Computed values

Sc on Hf's site in HfO2 (space group Pca21) (charge +1, spin 1, about C1 symmetry, nucleus: Hf with 7 O at 2.02 to 2.25 Å, 2.25 Å from the atom with the most spin) was studied in hybrid DFT (HSE06) (remark: a lower, rearranged state exists; the electron may be partly the host's own; the isotropic part lacks core polarization), where its hafnium-177 hyperfine interaction tensor eigenvalue closest to zero equals -6.76 MHz, its intermediate-magnitude principal value of the ¹⁷⁷Hf hyperfine tensor equals -7.53 MHz and its largest-magnitude principal value of the ¹⁷⁷Hf hyperfine tensor equals -8.18 MHz.